Mg5Ni (P4/mmm) by EAM (force field) (remark: doubtful: it relaxed to a cell whose proportions differ from the given one's by over 8%) => lowest optical phonon at the zone centre (negative if imaginary) 78.95 cm⁻¹
Lu2PdAg (P4/mmm) by PBEsol => lowest optical phonon at the zone centre (negative if imaginary) 70.33 cm⁻¹
FePdPt2 (P4/mmm) by N12 => lowest optical phonon at the zone centre (negative if imaginary) 92.58 cm⁻¹
B19 MoRh by PET-OMAD-S (machine-learned potential) => lowest optical phonon at the zone centre (negative if imaginary) 86.91 cm⁻¹
SrHfF6 (Fm-3m), started as R-3 by r2SCAN => lowest optical phonon at the zone centre (negative if imaginary) 20.79 cm⁻¹, mean electronic relative permittivity 1.819, long-wavelength refractive index (mean over directions) 1.349, birefringence (extraordinary less ordinary index) 0.000
MgTlO6Br (P312) by PBEsol => lowest optical phonon at the zone centre (negative if imaginary) 71.86 cm⁻¹
Ba3OS2 (P-3m1), uniaxial strain ε = +2.4% along [1-100] by PBEsol => lowest optical phonon at the zone centre (negative if imaginary) 25.01 cm⁻¹
MgZrIn6 (P4/mmm) by PBEsol => lowest optical phonon at the zone centre (negative if imaginary) 61.84 cm⁻¹, resistivity from phonons at 300 K (in the basal plane) 24.07 μΩ cm, resistivity from phonons at 300 K (along c) 21.55 μΩ cm, electron-phonon coupling constant λ 0.496, electrons' mean free path at 300 K 6.990 nm